| Compound | Functional | Remark | Binding energy of the free neutral atom to the sheet (positive if bound) [eV] |
|---|---|---|---|
| 2% biaxially compression-strained free-standing 2H-WSe2 monolayer carrying a single W adatom | rev-vdW-DF2 | the same atoms are lower as another defect; not checked against measurements | 1.26 |
| Cl adatom on the S side of free-standing monolayer Janus 2H-MoSSe | HSE06 | not checked against measurements | 0.57 |
| free-standing GaS monolayer with an In adatom | HSE06 | not checked against measurements | 0.52 |
| an adatom of Ni on the S face on free-standing monolayer WSSe (Janus 2H) | HSE06 | not checked against measurements | 1.73 |
| an adatom of Pd on free-standing monolayer 1T-ZrSe2 | rev-vdW-DF2 | not checked against measurements | 3.62 |
| an adatom of Ti on free-standing monolayer WS2 (2H) under 2% biaxial compression | HSE06 | the same atoms are lower as another defect; not checked against measurements | 1.19 |
| interstitial Fe inside the layer in free-standing monolayer 1T-PtSe2 | HSE06 | not checked against measurements | 2.07 |